Relaxed structures from a DFT study of these cases:
- an N vacancy with added 2 H near the interface of Si3N4 on the polar faces of GaN
- an N vacancy near the interface of Si3N4 on the polar faces of GaN

They can include metastable forms and reference structures, such as a clean host or a free molecule. Learned potentials proposed many of the starting structures, and made any amorphous part.

A periodic cell (Ga75H23N145Si50, charge +3), relaxed in r2SCAN:
293
Lattice="11.4786 0 0 -0.4415 11.4701 0 -0.2932 -0.2245 23.9293" pbc="T T T"
H 7.218 10.311 0.028
N 10.152 1.235 0.446
N 0.027 6.632 0.554
N 9.18 4.407 0.693
N 6.985 1.971 0.816
N 3.834 2.716 0.846
N 0.755 3.569 0.845
N 6.123 4.985 0.771
N 2.162 8.858 0.839
N 10.531 9.639 0.789
N 4.297 11.093 0.79
N 1.681 0.437 0.852
N 3.051 5.78 0.892
N 8.297 7.358 0.937
N 5.256 8.081 0.903
N 7.407 10.409 1.015
Ga 8.733 2.503 1.244
Ga 10.127 7.843 1.343
Ga 9.22 10.978 1.304
Ga 6.52 0.277 1.45
Ga 0.395 1.682 1.353
Ga 5.683 3.178 1.409
Ga 10.945 4.878 1.421
Ga 4.75 6.266 1.418
Ga 1.776 7.034 1.367
Ga 0.836 10.185 1.376
Ga 3.369 0.904 1.453
Ga 2.576 4.084 1.464
Ga 7.838 5.561 1.455
Ga 3.91 9.341 1.496
Ga 6.989 8.62 1.554
N 0.349 1.744 3.341
N 8.789 2.513 3.278
N 10.096 7.853 3.323
N 9.207 10.947 3.297
N 6.526 0.199 3.413
N 3.47 0.951 3.412
N 5.648 3.267 3.38
N 2.566 4.003 3.416
N 10.961 4.837 3.353
N 7.868 5.552 3.386
N 4.812 6.322 3.403
N 1.684 7.093 3.369
N 3.902 9.365 3.425
N 0.812 10.126 3.362
N 6.991 8.62 3.468
Ga 7.006 2 3.945
Ga 10.523 9.665 3.945
Ga 1.677 0.454 3.969
Ga 10.083 1.245 3.976
Ga 3.897 2.736 4.02
Ga 0.799 3.509 3.983
Ga 9.201 4.272 3.974
Ga 6.099 5.032 4.019
Ga 3.02 5.807 3.968
Ga -0.061 6.607 4.006
Ga 8.332 7.338 3.99
Ga 2.114 8.867 4.015
Ga 7.448 10.431 3.999
Ga 4.337 11.16 4.05
Ga 5.224 8.09 4.058
N 7.001 1.988 5.935
N 10.518 9.675 5.924
N 1.684 0.457 5.961
N 10.085 1.239 5.955
N 3.9 2.744 5.984
N 0.808 3.512 5.956
N 9.205 4.286 5.951
N 6.121 5.037 5.983
N 3.016 5.806 5.957
N -0.089 6.595 5.994
N 8.318 7.348 5.954
N 5.227 8.103 6.014
N 2.119 8.874 5.986
N 7.446 10.412 5.975
N 4.334 11.159 6.006
Ga 10.061 7.91 6.492
Ga 6.548 0.213 6.583
Ga 3.441 0.967 6.606
Ga 0.376 1.728 6.598
Ga 8.751 2.498 6.568
Ga 5.67 3.242 6.577
Ga 2.576 4.02 6.582
Ga 10.975 4.781 6.555
Ga 7.884 5.566 6.559
Ga 4.782 6.302 6.579
Ga 1.706 7.083 6.564
Ga 7.001 8.628 6.577
Ga 3.886 9.376 6.603
Ga 0.801 10.158 6.6
Ga 9.203 10.936 6.587
N 8.741 2.514 8.539
N 5.671 3.242 8.546
N 10.998 4.696 8.538
N 7.909 5.595 8.547
N 4.811 6.291 8.545
N 1.73 7.072 8.544
N 10.012 8.091 8.512
N 6.535 0.193 8.563
N 3.446 0.964 8.577
N 0.389 1.69 8.591
N 2.582 4.012 8.563
H 10.992 7.829 8.61
N 7.031 8.616 8.575
N 3.885 9.348 8.559
N 0.802 10.134 8.602
N 9.179 10.976 8.566
Ga 9.198 4.283 9.126
Ga 6.134 5.011 9.14
Ga 5.232 8.085 9.126
Ga 10.071 1.271 9.187
Ga 6.983 1.976 9.178
Ga 3.909 2.74 9.21
Ga 0.874 3.421 9.243
Ga 3.077 5.772 9.191
Ga 8.331 7.347 9.207
Ga 2.132 8.862 9.229
Ga 7.433 10.423 9.176
Ga 4.312 11.139 9.168
Ga 1.723 0.431 9.274
Ga 0.216 6.247 9.265
Ga 10.519 9.859 9.313
N 10.063 1.252 11.135
N 9.206 4.348 11.058
N 6.146 4.99 11.103
N 3.003 5.794 11.143
N -0.071 6.6 11.085
N 5.261 8.034 11.073
N 4.274 11.087 11.111
N 6.994 1.958 11.157
N 3.9 2.754 11.17
N 0.837 3.507 11.247
N 2.147 8.819 11.186
N 7.438 10.39 11.159
N 1.714 0.413 11.262
N 10.526 9.743 11.344
Ga 10.05 7.886 11.592
Ga 6.458 0.164 11.725
Ga 8.762 2.55 11.704
Ga 10.968 4.804 11.698
Ga 7.854 5.544 11.719
Ga 4.793 6.245 11.716
Ga 6.952 8.639 11.708
Ga 5.661 3.197 11.793
Ga 1.708 7.052 11.842
Ga 3.934 9.29 11.755
Ga 3.486 0.96 11.87
Ga 0.354 1.688 11.869
Ga 2.615 4.035 11.94
Ga 9.105 11.04 11.903
Ga 0.958 10.108 12.027
H 3.733 1.107 13.446
H 0.199 1.487 13.4
N 8.95 2.965 13.546
N 6.1 -0.006 13.553
N 10.811 5.205 13.601
N 8.159 5.808 13.583
N 5.033 6.088 13.599
N 10.015 7.837 13.606
N 6.987 8.256 13.554
N 1.427 7.119 13.747
N 4.065 8.684 13.736
N 2.945 4.286 13.801
N 9.026 -0.002 13.93
N 5.572 3.13 13.861
H 10.23 8.791 13.916
N 1.544 9.791 13.958
H 6.543 3.367 14.099
H -0.008 4.521 14.058
Si 9.175 4.565 14.098
H 4.281 9.618 14.126
Si 8.347 7.407 14.182
Si 5.475 7.599 14.203
Si -0.133 6.759 14.314
Si 4.551 4.639 14.369
H 0.45 2.644 14.462
Si 2.402 8.341 14.505
H 9.329 11.005 14.506
Si 5.582 1.323 14.593
Si 6.956 11.191 14.631
Si 8.831 1.73 14.721
N 0.539 3.413 15.129
N 7.254 1.386 15.272
Si 2.175 3.899 15.276
Si 0.909 10.599 15.264
N 1.514 0.804 15.501
N 10.674 10.614 15.659
N 3.369 2.731 15.839
N 9.203 4.332 15.754
N 8.484 7.881 15.838
N 4.65 0.447 15.903
N 10.101 1.83 15.897
N 5.709 7.651 15.897
N 6.594 10.173 15.92
N -0.388 6.784 16.016
N 4.708 4.828 16.087
Si 10.616 3.448 16.189
N 2.816 8.033 16.167
Si -0.111 0.785 16.286
Si 3.014 1.174 16.289
H 9.037 5.098 16.396
N 1.948 5.255 16.391
Si 7.039 8.601 16.462
Si 9.806 7.578 16.924
Si 4.386 7.917 16.913
N 1.296 10.013 16.889
Si 5.272 10.864 16.937
Si 4.536 3.335 16.991
H 6.436 2.071 17.087
Si 3.444 5.389 17.21
Si 0.507 5.732 17.185
Si -0.357 10.181 17.305
N 4.253 9.567 17.526
N 11.076 4.201 17.618
Si 2.517 9.162 17.624
N 5.688 2.353 17.724
H 6.813 6.03 17.837
N 2.578 1.351 17.926
N 10.299 8.906 17.94
N -0.151 0.299 17.991
N 9.392 6.416 18.084
N 4.069 6.691 18.101
N 6.847 0.114 18.175
N 3.483 3.994 18.192
N 7.092 8.761 18.158
H 2.062 0.6 18.36
N 0.601 6.746 18.59
H 8.711 2.134 18.725
Si 7.92 5.975 18.807
Si 2.671 2.723 18.947
Si 7.369 10.36 18.895
N 9.651 2.194 19.107
Si 10.06 3.872 19.073
Si 5.896 1.269 19.168
N 8.358 4.413 19.346
N 2.106 8.844 19.339
Si 10.363 0.674 19.427
Si 10.565 6.5 19.384
N 8.98 10.664 19.5
Si 6.502 8.116 19.736
Si 10.104 9.289 19.658
Si 4.281 6.266 19.839
N 4.972 -0.084 19.954
N 1.304 3.021 19.975
Si 1.605 7.263 19.956
N 3.835 2.28 20.103
N 10.935 4.968 20.079
N 5.427 4.89 20.166
N 2.565 5.854 20.27
N 7.498 6.85 20.252
N 9.891 7.76 20.316
N 4.892 7.915 20.275
N 6.64 9.746 20.325
N 6.407 2.462 20.378
N 2.139 0.315 20.507
Si 7.117 4.027 20.451
Si 1.132 4.646 20.627
N -0.031 9.884 20.596
Si 1.716 10.061 20.595
Si 3.774 0.727 20.803
Si 4.898 3.357 20.764
Si 4.776 9.726 20.816
N 10.986 0.929 21.136
Si 1.127 1.59 21.065
H -0.392 10.696 21.116
Si 8.693 7.364 21.482
H 0.16 8.228 21.524
N 0.7 7.363 21.563
N 3.133 9.871 21.684
Si 7.258 10.089 21.928
N 8.36 0.281 22.144
N 7.359 4.301 22.184
N 0.775 4.827 22.332
N 8.206 8.741 22.328
N 4.509 3.633 22.417
N 9.547 6.022 22.369
N 5.526 10.139 22.413
H 7.552 0.83 22.466
N 4.074 0.935 22.478
Si 9.796 1.257 22.501
N 1.67 2.295 22.547
N 10.117 3.031 22.523
H 5.485 6.121 22.567
Si -0.164 6.234 22.657
Si 8.966 4.393 22.843
Si 5.778 4.724 22.947
Si 0.376 3.349 23.05
Si 4.048 10.823 22.968
Si 3.424 2.402 23.053
H 1.932 8.628 23.746
H 10.165 9.395 23.696
H 4.998 7.91 23.812
H 7.95 7.289 23.854

A periodic cell (Ga75H23N145Si50, charge +3), relaxed in r2SCAN:
293
Lattice="11.4786 0 0 -0.4415 11.4701 0 -0.2932 -0.2245 23.9293" pbc="T T T"
H 7.242 10.297 0.033
N 10.159 1.233 0.45
N 0.032 6.627 0.556
N 9.187 4.404 0.695
N 6.994 1.969 0.817
N 3.84 2.712 0.845
N 0.76 3.567 0.846
N 6.13 4.982 0.768
N 2.162 8.854 0.842
N 10.536 9.634 0.789
N 4.303 11.091 0.786
N 1.684 0.43 0.862
N 3.053 5.777 0.898
N 8.304 7.355 0.94
N 5.264 8.079 0.903
N 7.417 10.404 1.022
Ga 8.742 2.501 1.239
Ga 10.136 7.837 1.34
Ga 9.233 10.975 1.306
Ga 6.525 0.274 1.436
Ga 3.375 0.9 1.448
Ga 0.399 1.68 1.352
Ga 5.688 3.175 1.402
Ga 10.95 4.877 1.423
Ga 4.756 6.26 1.405
Ga 1.776 7.029 1.367
Ga 0.836 10.18 1.382
Ga 2.58 4.077 1.459
Ga 7.845 5.556 1.452
Ga 3.913 9.339 1.484
Ga 6.997 8.615 1.558
N 0.353 1.74 3.342
N 8.795 2.509 3.279
N 10.105 7.846 3.322
N 9.222 10.938 3.304
N 6.528 0.198 3.403
N 3.472 0.943 3.411
N 5.651 3.261 3.376
N 2.567 3.994 3.412
N 10.964 4.836 3.361
N 7.873 5.546 3.384
N 4.815 6.311 3.393
N 1.683 7.086 3.375
N 3.902 9.363 3.415
N 0.805 10.119 3.374
N 7 8.612 3.478
Ga 7.012 1.997 3.937
Ga 1.678 0.448 3.967
Ga 10.089 1.242 3.976
Ga 3.899 2.728 4.013
Ga 0.801 3.505 3.981
Ga 9.204 4.268 3.978
Ga 6.104 5.025 4.01
Ga 3.022 5.797 3.954
Ga -0.061 6.605 4.021
Ga 8.354 7.326 3.985
Ga 5.216 8.08 4.032
Ga 2.116 8.863 4.007
Ga 10.523 9.644 3.972
Ga 7.457 10.439 3.976
Ga 4.342 11.156 4.042
N 7.008 1.987 5.932
N 3.019 5.792 5.944
N 1.683 0.446 5.962
N 10.088 1.235 5.957
N 3.9 2.732 5.979
N 0.806 3.505 5.954
N 9.203 4.289 5.959
N 6.122 5.028 5.974
N -0.082 6.591 6.02
N 8.347 7.335 5.954
N 5.222 8.09 5.991
N 2.123 8.872 5.977
N 10.512 9.634 5.969
N 7.456 10.421 5.951
N 4.344 11.151 6.005
Ga 7.019 8.616 6.439
Ga 6.558 0.216 6.574
Ga 3.442 0.955 6.603
Ga 0.379 1.723 6.598
Ga 8.755 2.499 6.573
Ga 5.669 3.233 6.57
Ga 2.575 4.008 6.573
Ga 10.977 4.771 6.559
Ga 7.875 5.568 6.57
Ga 4.782 6.287 6.556
Ga 1.724 7.08 6.552
Ga 10.072 7.874 6.605
Ga 3.884 9.368 6.585
Ga 0.8 10.146 6.603
Ga 9.211 10.932 6.584
H 6.082 9.375 8.304
N 8.745 2.54 8.545
N 5.658 3.221 8.537
N 10.996 4.726 8.542
N 7.854 5.639 8.55
N 4.794 6.236 8.527
N 1.795 7.082 8.523
N 6.885 8.752 8.461
N 6.55 0.191 8.566
N 3.445 0.945 8.574
N 0.395 1.698 8.59
N 2.571 3.988 8.555
N 9.807 8.083 8.632
N 3.882 9.347 8.553
N 0.796 10.126 8.597
N 9.223 10.99 8.56
Ga 9.181 4.332 9.13
Ga 10.087 1.293 9.197
Ga 6.985 1.987 9.185
Ga 3.899 2.721 9.213
Ga 6.121 4.972 9.151
Ga 3.068 5.726 9.194
Ga 0.289 6.276 9.205
Ga 5.045 7.972 9.207
Ga 2.116 8.874 9.238
Ga 7.52 10.539 9.248
Ga 4.314 11.144 9.19
Ga 1.715 0.427 9.278
Ga 0.86 3.427 9.253
H 10.314 7.46 9.255
Ga 10.526 9.812 9.315
Ga 8.104 7.38 9.371
N -0.055 6.628 11.034
N 10.057 1.252 11.14
N 9.185 4.375 11.055
N 6.111 4.956 11.106
N 2.999 5.777 11.138
N 5.227 8.016 11.091
N 4.284 11.083 11.121
N 6.994 1.948 11.157
N 3.889 2.745 11.169
N 0.82 3.522 11.245
N 2.153 8.828 11.19
N 7.455 10.369 11.176
N 1.72 0.43 11.255
N 10.565 9.802 11.332
Ga 7.008 8.54 11.644
Ga 6.472 0.147 11.742
Ga 8.764 2.559 11.708
Ga 10.952 4.839 11.694
Ga 4.778 6.217 11.742
Ga 5.647 3.17 11.807
Ga 7.797 5.511 11.765
Ga 10.342 8.006 11.823
Ga 3.939 9.296 11.793
Ga 3.487 0.96 11.882
Ga 0.349 1.698 11.872
Ga 1.736 7.049 11.851
Ga 2.603 4.023 11.954
Ga 9.118 11.039 11.954
Ga 0.999 10.146 12.059
H 3.691 1.085 13.447
H 0.214 1.482 13.401
N 8.96 2.959 13.545
N 7.009 8.246 13.518
N 6.118 0.003 13.564
N 10.82 5.196 13.593
N 8.121 5.787 13.599
N 5.036 6.084 13.607
N 10.022 7.808 13.623
N 1.414 7.132 13.737
N 4.079 8.682 13.74
N 2.957 4.281 13.804
N 9.053 -0.01 13.94
N 5.585 3.12 13.87
H 0.003 4.518 14.032
N 1.581 9.816 13.961
H 6.557 3.369 14.092
Si 9.18 4.57 14.092
Si 8.414 7.431 14.148
H 4.29 9.608 14.147
Si 5.51 7.598 14.192
Si -0.184 6.81 14.302
Si 4.562 4.635 14.38
H 0.466 2.642 14.475
Si 2.402 8.34 14.504
H 9.354 10.975 14.513
Si 5.624 1.327 14.62
Si 6.981 11.181 14.636
Si 8.858 1.726 14.727
N 0.556 3.41 15.142
N 7.285 1.378 15.286
Si 2.184 3.902 15.284
Si 0.906 10.602 15.264
N 1.532 0.807 15.504
N 9.214 4.334 15.749
N 10.68 10.641 15.674
N 3.384 2.736 15.843
N 8.485 7.862 15.836
N 4.672 0.455 15.908
N 10.118 1.838 15.907
N 5.717 7.652 15.888
N 6.609 10.165 15.922
N -0.378 6.784 16.019
N 4.723 4.829 16.094
Si 10.628 3.459 16.189
N 2.822 8.033 16.164
Si -0.089 0.798 16.299
Si 3.03 1.176 16.288
H 9.042 5.105 16.384
N 1.962 5.258 16.395
Si 7.056 8.587 16.457
Si 9.812 7.581 16.911
Si 4.395 7.919 16.903
N 1.299 10.011 16.888
Si 5.287 10.858 16.937
Si 4.549 3.337 16.998
H 6.454 2.077 17.095
Si 3.455 5.391 17.214
Si 0.515 5.743 17.176
Si -0.355 10.188 17.304
N 4.261 9.567 17.521
N 11.086 4.207 17.621
Si 2.523 9.161 17.618
N 5.704 2.357 17.73
H 6.82 6.033 17.84
N 2.597 1.351 17.927
N 10.305 8.909 17.939
N -0.133 0.307 18.005
N 9.402 6.423 18.084
N 4.081 6.695 18.1
N 6.86 0.112 18.175
N 3.496 3.996 18.198
N 7.099 8.758 18.157
H 2.069 0.603 18.353
N 0.612 6.748 18.592
H 8.728 2.136 18.714
Si 7.931 5.979 18.804
Si 2.679 2.724 18.948
Si 7.382 10.356 18.892
N 9.66 2.197 19.115
Si 10.07 3.877 19.07
Si 5.914 1.266 19.168
N 8.366 4.416 19.344
N 2.118 8.845 19.339
Si 10.372 0.677 19.428
Si 10.572 6.505 19.38
N 8.989 10.665 19.503
Si 6.511 8.115 19.732
Si 10.116 9.289 19.653
Si 4.289 6.269 19.837
N 4.983 -0.081 19.956
N 1.31 3.021 19.976
Si 1.614 7.264 19.954
N 3.836 2.284 20.112
N 10.941 4.973 20.082
N 5.436 4.892 20.171
N 2.575 5.856 20.272
N 7.507 6.85 20.253
N 9.902 7.763 20.32
N 4.902 7.916 20.276
N 6.65 9.745 20.324
N 6.415 2.462 20.38
Si 7.125 4.029 20.447
N 2.149 0.315 20.509
Si 1.139 4.648 20.624
N -0.02 9.882 20.597
Si 1.724 10.06 20.591
Si 3.783 0.728 20.801
Si 4.906 3.357 20.763
Si 4.787 9.724 20.813
N 10.995 0.929 21.141
Si 1.136 1.59 21.064
H -0.382 10.693 21.118
Si 8.7 7.365 21.48
H 0.169 8.229 21.527
N 0.71 7.365 21.568
N 3.142 9.869 21.683
Si 7.267 10.087 21.927
N 8.368 0.279 22.148
N 7.368 4.3 22.184
N 0.784 4.826 22.333
N 8.212 8.738 22.335
N 4.518 3.633 22.419
N 9.554 6.022 22.372
N 5.536 10.137 22.415
H 7.56 0.83 22.462
N 4.083 0.934 22.478
Si 9.805 1.255 22.496
N 1.677 2.292 22.55
N 10.124 3.03 22.526
H 5.494 6.123 22.571
Si -0.157 6.233 22.652
Si 8.974 4.393 22.841
Si 5.788 4.723 22.942
Si 3.431 2.401 23.049
Si 0.382 3.348 23.048
Si 4.055 10.821 22.961
H 1.923 8.625 23.748
H 10.17 9.391 23.696
H 5.013 7.911 23.812
H 7.957 7.29 23.857

A periodic cell (Ga75H23N145Si50, charge +2, net moment 1 μB), relaxed in r2SCAN:
293
Lattice="11.4786 0 0 -0.4415 11.4701 0 -0.2932 -0.2245 23.9293" pbc="T T T"
H 7.253 10.284 0.035
N 10.158 1.222 0.45
N 0.03 6.623 0.554
N 9.181 4.397 0.695
N 6.989 1.956 0.806
N 3.834 2.706 0.848
N 0.759 3.559 0.845
N 6.127 4.973 0.774
N 2.164 8.849 0.847
N 10.537 9.627 0.796
N 4.299 11.083 0.792
N 1.683 0.423 0.852
N 3.052 5.77 0.878
N 8.302 7.346 0.94
N 5.263 8.072 0.906
N 7.418 10.393 1.024
Ga 8.735 2.489 1.252
Ga 9.232 10.962 1.327
Ga 0.401 1.671 1.363
Ga 5.688 3.162 1.412
Ga 10.949 4.868 1.427
Ga 4.748 6.256 1.422
Ga 1.78 7.023 1.378
Ga 10.132 7.832 1.357
Ga 0.838 10.174 1.398
Ga 6.528 0.262 1.452
Ga 3.369 0.893 1.463
Ga 2.58 4.079 1.472
Ga 7.842 5.551 1.467
Ga 3.915 9.33 1.503
Ga 6.996 8.605 1.57
N 0.355 1.734 3.345
N 8.796 2.492 3.274
N 10.103 7.837 3.324
N 9.221 10.924 3.313
N 6.533 0.183 3.411
N 3.471 0.937 3.415
N 5.651 3.248 3.375
N 2.568 3.995 3.417
N 10.968 4.827 3.351
N 7.872 5.538 3.391
N 4.81 6.31 3.397
N 1.687 7.082 3.369
N 3.908 9.354 3.426
N 0.811 10.113 3.378
N 7.001 8.601 3.477
Ga 1.679 0.442 3.989
Ga 10.092 1.226 3.99
Ga 7.012 1.984 3.951
Ga 3.897 2.724 4.027
Ga 0.802 3.501 3.998
Ga 9.212 4.254 3.977
Ga 6.095 5.018 4.016
Ga 3.019 5.799 3.986
Ga -0.058 6.597 4.028
Ga 8.35 7.324 4.017
Ga 2.12 8.854 4.03
Ga 10.529 9.633 3.988
Ga 7.456 10.415 4.011
Ga 5.229 8.075 4.065
Ga 4.342 11.148 4.058
N 7.008 1.972 5.93
N 9.221 4.259 5.935
N 1.685 0.446 5.971
N 10.098 1.211 5.961
N 3.896 2.732 5.984
N 0.81 3.504 5.963
N 6.104 5.017 5.966
N 3.015 5.801 5.962
N -0.077 6.583 5.99
N 8.34 7.327 5.969
N 5.232 8.086 6.012
N 2.131 8.867 5.988
N 10.526 9.625 5.964
N 7.457 10.395 5.976
N 4.342 11.149 6.009
Ga 7.88 5.53 6.531
Ga 6.561 0.195 6.588
Ga 3.444 0.955 6.616
Ga 0.383 1.725 6.619
Ga 8.763 2.476 6.57
Ga 5.67 3.223 6.577
Ga 2.577 4.017 6.596
Ga 10.983 4.782 6.586
Ga 4.779 6.29 6.594
Ga 1.706 7.08 6.599
Ga 10.08 7.863 6.627
Ga 7.012 8.605 6.581
Ga 3.896 9.362 6.612
Ga 0.808 10.143 6.622
Ga 9.22 10.904 6.607
N 8.761 2.477 8.532
N 5.662 3.205 8.539
N 7.869 5.511 8.474
N 6.556 0.174 8.559
N 3.449 0.957 8.583
N 0.399 1.728 8.605
N 2.583 4.019 8.57
N 11.001 4.793 8.551
N 4.786 6.281 8.558
N 1.703 7.088 8.559
N 10.051 7.888 8.629
N 7.015 8.6 8.558
N 3.9 9.346 8.566
N 0.816 10.143 8.61
N 9.226 10.909 8.578
Ga 9.22 4.271 9.086
Ga 6.112 4.981 9.118
Ga -0.068 6.604 9.148
Ga 5.242 8.075 9.131
Ga 10.097 1.229 9.184
Ga 6.997 1.958 9.172
Ga 3.894 2.741 9.207
Ga 0.841 3.514 9.234
Ga 3.007 5.801 9.192
Ga 8.278 7.27 9.168
Ga 2.138 8.86 9.22
Ga 7.46 10.393 9.172
Ga 4.327 11.138 9.162
Ga 1.713 0.444 9.282
Ga 10.546 9.689 9.288
N 9.213 4.366 11.021
N 10.077 1.283 11.128
N 6.137 4.953 11.087
N -0.108 6.696 11.088
N 5.331 8.043 11.087
N 7.47 10.383 11.145
N 4.297 11.092 11.109
N 7.004 1.94 11.152
N 3.898 2.768 11.181
N 0.84 3.561 11.248
N 3.012 5.833 11.168
N 2.177 8.844 11.189
N 1.749 0.463 11.285
N 10.613 9.825 11.363
Ga 7.894 5.71 11.489
Ga 10.968 4.894 11.623
Ga 4.827 6.249 11.621
Ga 6.5 0.127 11.712
Ga 8.769 2.585 11.671
Ga 10.034 8.015 11.681
Ga 7.153 8.545 11.656
Ga 3.978 9.278 11.714
Ga 3.525 0.975 11.845
Ga 5.68 3.193 11.755
Ga 1.664 7.085 11.814
Ga 0.362 1.738 11.855
Ga 2.616 4.071 11.923
Ga 9.144 11.051 11.858
Ga 0.988 10.146 12.013
H 0.199 1.546 13.39
N 6.1 -0.077 13.539
H 3.903 1.149 13.46
N 8.917 2.98 13.524
H 6.283 5.771 13.546
N 8.132 5.847 13.502
N 10.783 5.238 13.565
N 5.262 6.017 13.602
N 6.994 8.281 13.57
N 10.053 7.88 13.704
N 4.056 8.623 13.734
N 2.963 4.356 13.81
N 1.427 7.119 13.754
N 9.022 0.013 13.921
N 5.582 3.119 13.851
H -0.041 4.545 13.994
Si 9.145 4.593 14.029
N 1.579 9.806 13.974
H 6.558 3.321 14.094
H 10.252 8.817 14.071
H 4.273 9.571 14.095
Si 8.369 7.429 14.173
Si 5.503 7.679 14.216
Si -0.135 6.766 14.321
H 0.441 2.681 14.426
Si 4.558 4.547 14.399
Si 5.53 1.268 14.526
Si 2.386 8.337 14.511
H 9.332 11.024 14.481
Si 6.96 11.181 14.621
Si 8.806 1.735 14.688
N 0.534 3.44 15.109
N 7.222 1.376 15.233
Si 2.162 3.926 15.274
Si 0.916 10.609 15.265
N 1.503 0.818 15.494
N 9.188 4.367 15.699
N 10.676 10.619 15.655
N 3.362 2.745 15.823
N 4.631 0.435 15.892
N 10.084 1.849 15.872
N 5.7 7.656 15.907
N 8.476 7.864 15.853
N 6.597 10.171 15.927
N -0.379 6.774 16.033
Si 10.592 3.474 16.148
N 4.727 4.822 16.098
N 2.81 8.035 16.179
Si -0.13 0.799 16.268
Si 3.006 1.182 16.275
H 9.022 5.131 16.342
N 1.953 5.256 16.41
Si 7.043 8.6 16.472
Si 9.81 7.572 16.928
Si 4.378 7.923 16.925
N 1.295 10.032 16.899
Si 5.268 10.865 16.93
Si 4.533 3.323 16.994
H 6.412 2.04 17.061
Si 3.451 5.385 17.222
Si 0.501 5.728 17.19
Si -0.363 10.192 17.301
N 4.25 9.57 17.534
N 11.052 4.198 17.598
Si 2.511 9.168 17.626
N 5.683 2.334 17.715
H 6.811 6.038 17.84
N 2.578 1.358 17.916
N 10.304 8.909 17.939
N -0.168 0.311 17.979
N 9.391 6.419 18.094
N 4.079 6.686 18.107
N 6.847 0.111 18.175
N 3.489 3.987 18.195
N 7.089 8.757 18.167
H 2.057 0.605 18.339
N 0.599 6.737 18.601
H 8.709 2.126 18.699
Si 7.918 5.977 18.808
Si 2.668 2.719 18.949
Si 7.367 10.357 18.897
N 9.636 2.191 19.11
Si 10.049 3.868 19.057
Si 5.898 1.263 19.166
N 8.349 4.411 19.338
N 2.104 8.839 19.341
Si 10.356 0.676 19.424
Si 10.561 6.495 19.392
N 8.978 10.661 19.501
Si 6.502 8.115 19.744
Si 10.105 9.286 19.656
Si 4.281 6.264 19.847
N 4.971 -0.085 19.955
N 1.299 3.017 19.97
Si 1.603 7.258 19.96
N 3.828 2.278 20.108
N 10.927 4.955 20.073
N 5.425 4.886 20.169
N 2.565 5.849 20.271
N 7.496 6.846 20.257
N 9.891 7.76 20.321
N 4.891 7.913 20.281
N 6.638 9.745 20.328
N 6.402 2.46 20.372
N 2.138 0.312 20.502
Si 7.115 4.023 20.451
Si 1.122 4.638 20.626
N -0.031 9.882 20.596
Si 1.714 10.057 20.594
Si 3.772 0.723 20.805
Si 4.895 3.352 20.766
Si 4.775 9.726 20.819
N 10.984 0.925 21.133
Si 1.125 1.585 21.063
H -0.393 10.695 21.113
Si 8.692 7.36 21.487
H 0.159 8.221 21.528
N 0.699 7.356 21.565
N 3.131 9.869 21.683
Si 7.255 10.087 21.933
N 8.358 0.277 22.15
N 7.36 4.292 22.183
N 0.77 4.819 22.329
N 8.201 8.737 22.328
N 4.511 3.625 22.419
N 9.547 6.015 22.368
N 5.523 10.137 22.414
H 7.557 0.82 22.498
N 4.072 0.928 22.479
Si 9.798 1.248 22.51
N 1.67 2.289 22.543
N 10.118 3.022 22.525
H 5.488 6.109 22.57
Si -0.164 6.228 22.665
Si 8.967 4.384 22.848
Si 5.781 4.713 22.955
Si 4.045 10.818 22.974
Si 3.423 2.394 23.058
Si 0.376 3.341 23.053
H 10.177 9.389 23.704
H 5.008 7.903 23.816
H 1.928 8.624 23.754
H 7.952 7.275 23.858
